Simulation summary

| crystal | space group | system | functional | remark | result |
|---|---|---|---|---|---|
| (10-12) LaPd2In surface | #194 | Pd termination above LaPd | r²SCAN | - | isotropic surface stress f (tensile positive) 0.7 N/m |
| α-quartz silicon(IV) oxide | - | B–vacancy complex (B_Si–V_O) | HSE | - | net magnetic moment of the defect with charge +1 0 μ_B; net magnetic moment of the defect with charge 0 1 μ_B; net magnetic moment of the defect with charge -1 0 μ_B |
| Mg2TeSe | #156 | Se self-interstitial (Se_i) | r²SCAN+rVV10 with HSE06 band edges | - | zero-phonon line for electron capture in charge state -1 1.49 eV; reorganization energy for electron capture by the q = -1 defect 0.91 eV; avg. phonon energy (e⁻ capture at q = -1) 27 meV; lower bound on the electron–phonon coupling strength (Huang–Rhys S) for electron capture at defect charge -1 33.3; classical barrier for nonradiative electron capture in the -1 charge state 0.09 eV; emission maximum assuming radiative electron capture by a center of charge -1 0.58 eV |
| NaYRuH6 | #216 | Ru self-interstitial (Ru_i) | r²SCAN with HSE06 band edges | further charges may be stable | no-phonon line energy for hole trapping by the defect in charge state +1 2.50 eV; reorganization energy for hole capture by the q = +1 defect 0.44 eV; ⟨ħω⟩ (h⁺ capture, initial q = +1) 158 meV; S (Huang–Rhys, lower bound) for h⁺ capture at q = +1 2.8; classical barrier for nonradiative hole capture in charge state +1 2.45 eV; emission peak energy for radiative hole capture in charge state +1 2.07 eV |
| SbO2F | Cc | - | r²SCAN with HSE06 band edges | - | p-type doping limit above the VBM 2.22 eV; E_C − E_F at the n-type dopability limit 0.19 eV |
| 4H-carborundum | - | C–Ga complex (C_Si–Ga_Si) | HSE | - | E(0/-) - E_VBM 0.45 eV; E_CBM - E(0/-) 2.69 eV |
| α-trisilicon tetranitride | - | substitutional Cr impurity at the Si site (Cr_Si), Wyckoff site 6c, atomic coordinates 0.08, 0.51, 0 | HSE | - | E(+/0) - E_VBM 0.37 eV; E_CBM - E(+/0) 5.77 eV; E(0/-) - E_VBM 2.95 eV; E_CBM - E(0/-) 3.19 eV; E(-/2-) - E_VBM 4.57 eV; E_CBM - E(-/2-) 1.57 eV |
| (10-1) BiSb3S6 surface | #11 | S termination above Sb and S, from the bulk band edges | HSE | - | VBM depth below vacuum 5.86 eV |